r2SCAN+rVV10 with HSE06 band edges run on P42/mnm CoF2(100) on F-43m GaAs(110) finished: hole barrier from CoF₂ into GaAs = -2.74 eV, electron barrier from GaAs into CoF₂ = 0.920 eV